DFT results

## 4H-SiC in P6<sub>3</sub>mc, complex of B substituting for C and Be substituting for Si, lowest formation energy configuration for each q
r2SCAN meta-GGA results
remark: not checked against measurements
algebraically smallest eigenvalue of P<sub>ij</sub>, the elastic dipole tensor, in the -2 charge state with E<sub>F</sub> at the valence-band edge (positive if the crystal expands): -0.4 eV
middle principal elastic dipole moment at charge -2, Fermi level at VBM (sign convention: positive expands the crystal): 4.7 eV
largest elastic dipole eigenvalue at charge -2, Fermi energy at the valence-band maximum (positive if the lattice expands): 13.0 eV

## α-Al<sub>2</sub>O<sub>3</sub> in R-3c, complex of F substituting for O and Zn substituting for Al, lowest formation energy configuration for each q
DD-r²SCAN results
remark: not checked against measurements
algebraically smallest eigenvalue of P<sub>ij</sub>, the elastic dipole tensor, in the -2 charge state with E<sub>F</sub> at the valence-band edge (positive if the crystal expands): 5.1 eV
middle principal elastic dipole moment at charge -2, Fermi level at VBM (sign convention: positive expands the crystal): 25.7 eV
largest elastic dipole eigenvalue at charge -2, Fermi energy at the valence-band maximum (positive if the lattice expands): 30.4 eV